First-principles data

At the PBE level, AlCd in No. 166 shows a mean density of states in a window of roughly ±0.2 eV centred on E_F of 0.379 states/eV per atom and an average electron speed at the Fermi level of 12.82 10⁵ m/s.
According to PBE+U, V2LaSr3O9 in No. 194 has a heat of formation of -3.02 eV atom⁻¹.
At the r2SCAN level, InSbNi2O6 in No. 146 (under biaxial strain of -1% in the (0001) plane) shows a calculated VBM–CBM gap of 1.11 eV.
According to PET-OMat-S (machine-learned potential), Al6PAs5 in P3m1 has a heat of formation of -0.50 eV atom⁻¹.